Calculated properties

| Formula | System | Method | Conduction band minimum below the vacuum level [eV] | observed |
|---|---|---|---|---|
| h-MgO | (11-20) facet, 5.3-Å-thick slab | HSE06@PBE | 2.14 | MgO (Fm-3m): electron affinity = 1.2 eV |